At the r2SCAN meta-GGA level, CsBaBi in #129 shows a crystallographic density Dx of 4.76 g/cm³, an E_hull (compound itself excluded from the hull) of 32 meV atom⁻¹ and an E_coh per atom of 2.56 eV atom⁻¹.
According to r2SCAN+rVV10, KInTe2 in #140 has a crystallographic density Dx of 5.01 g/cm³, an E_hull (compound itself excluded from the hull) of -93 meV atom⁻¹ and an E_coh per atom of 3.03 eV atom⁻¹.
At the r2SCAN meta-GGA level, Ti3Sn11O7 in #1 shows a crystallographic density Dx of 5.28 g/cm³, an E_hull (compound itself excluded from the hull) of 70 meV atom⁻¹, an E_coh per atom of 4.81 eV atom⁻¹ and a N(EF) of 0.00 per eV per atom.
According to r2SCAN meta-GGA, LiMgScWN4 in #7 has a crystallographic density Dx of 5.39 g/cm³, an E_hull (compound itself excluded from the hull) of 45 meV atom⁻¹ and an E_coh per atom of 5.51 eV atom⁻¹.
At the r2SCAN+U level, MnFe2TcO6 in R3 shows a crystallographic density Dx of 5.63 g/cm³.
At the r2SCAN meta-GGA level, VOF3 in #148 shows a crystallographic density Dx of 2.70 g/cm³, an E_hull (compound itself excluded from the hull) of -32 meV atom⁻¹ and an E_coh per atom of 4.89 eV atom⁻¹. Experiment gives VOF3 (phase not stated) a density of 2.459 g/cm³ (293 K, pycnometry).
According to r2SCAN meta-GGA, Nb2V2C3 in #12 has a crystallographic density Dx of 6.73 g/cm³, an E_hull (compound itself excluded from the hull) of 3 meV atom⁻¹, an E_coh per atom of 7.08 eV atom⁻¹ and a N(EF) of 0.50 per eV per atom.
According to r2SCAN meta-GGA, Ta3CuAl2C in #227 has a crystallographic density Dx of 11.30 g/cm³, an E_hull (compound itself excluded from the hull) of -11 meV atom⁻¹, an E_coh per atom of 6.61 eV atom⁻¹ and a N(EF) of 0.33 per eV per atom.
According to r2SCAN+rVV10, Mg6(NO3)(OH)7F4 in #4 has a crystallographic density Dx of 2.48 g/cm³, an E_hull (compound itself excluded from the hull) of 42 meV atom⁻¹ and an E_coh per atom of 4.44 eV atom⁻¹.
According to r2SCAN meta-GGA, PdSi3P4 in #121 has a crystallographic density Dx of 3.58 g/cm³, an E_hull (compound itself excluded from the hull) of 39 meV atom⁻¹ and an E_coh per atom of 4.21 eV atom⁻¹.
According to r2SCAN meta-GGA, LiMgMn2GeAs in Pmma has a crystallographic density Dx of 4.57 g/cm³, an E_coh per atom of 3.23 eV atom⁻¹ and a N(EF) of 0.058 per eV per atom.
At the r2SCAN+U level, V2Mo2O11 in #5 shows a crystallographic density Dx of 3.87 g/cm³ and an E_hull (compound itself excluded from the hull) of 24 meV atom⁻¹.
At the r2SCAN meta-GGA level, Nb2Mo4O17 in #2 shows a crystallographic density Dx of 4.35 g/cm³, an E_hull (compound itself excluded from the hull) of 8 meV atom⁻¹ and an E_coh per atom of 5.95 eV atom⁻¹.
At the r2SCAN meta-GGA level, Zr4Mo4Re3Ru in #156 shows a crystallographic density Dx of 11.01 g/cm³, an E_hull (compound itself excluded from the hull) of 70 meV atom⁻¹, an E_coh per atom of 6.40 eV atom⁻¹ and a N(EF) of 0.91 per eV per atom.
At the r2SCAN meta-GGA level, Zn2SiO4 in I-42d shows a crystallographic density Dx of 4.66 g/cm³, an E_hull (compound itself excluded from the hull) of 15 meV atom⁻¹ and an E_coh per atom of 4.93 eV atom⁻¹. As measured, Zn2SiO4 (willemite, R-3) has a density of 4 g/cm³ (specific gravity).
According to r2SCAN meta-GGA, Sc3Co4Ag in Im-3m has a crystallographic density Dx of 6.60 g/cm³, an E_hull (compound itself excluded from the hull) of 235 meV atom⁻¹, an E_coh per atom of 4.29 eV atom⁻¹ and a N(EF) of 0.18 per eV per atom.
According to r2SCAN meta-GGA, Ti4VSiB2 in #140 has a crystallographic density Dx of 4.66 g/cm³, an E_hull (compound itself excluded from the hull) of 33 meV atom⁻¹, an E_coh per atom of 5.77 eV atom⁻¹ and a N(EF) of 0.86 per eV per atom.
According to r2SCAN meta-GGA, Cs3Bi2V3O12 in Cc has a crystallographic density Dx of 5.35 g/cm³, an E_hull (compound itself excluded from the hull) of -5 meV atom⁻¹ and an E_coh per atom of 4.99 eV atom⁻¹.
According to r2SCAN+rVV10, SnSbAs in #129 has a crystallographic density Dx of 6.86 g/cm³, an E_hull (compound itself excluded from the hull) of 73 meV atom⁻¹, an E_coh per atom of 3.10 eV atom⁻¹ and a N(EF) of 0.35 per eV per atom.
According to r2SCAN meta-GGA, Cs2PtSn12 in #202 has a crystallographic density Dx of 4.51 g/cm³, an E_hull (compound itself excluded from the hull) of 169 meV atom⁻¹ and an E_coh per atom of 3.13 eV atom⁻¹.
At the r2SCAN meta-GGA level, MgV2Ir3Sb3 in #44 shows a crystallographic density Dx of 10.43 g/cm³, an E_hull (compound itself excluded from the hull) of -19 meV atom⁻¹ and an E_coh per atom of 4.99 eV atom⁻¹.
According to r2SCAN meta-GGA, Li3Mn3Ge2 in #115 has a crystallographic density Dx of 4.79 g/cm³, an E_hull (compound itself excluded from the hull) of 69 meV atom⁻¹, an E_coh per atom of 3.02 eV atom⁻¹ and a N(EF) of 0.19 per eV per atom.
According to r2SCAN meta-GGA, ZnSi2O5 in Cccm has a crystallographic density Dx of 2.89 g/cm³, an E_hull (compound itself excluded from the hull) of 36 meV atom⁻¹ and an E_coh per atom of 5.78 eV atom⁻¹.
At the r2SCAN meta-GGA level, wurtsalt ZnZrN2 shows a crystallographic density Dx of 6.24 g/cm³, an E_hull (compound itself excluded from the hull) of -57 meV atom⁻¹ and an E_coh per atom of 5.31 eV atom⁻¹.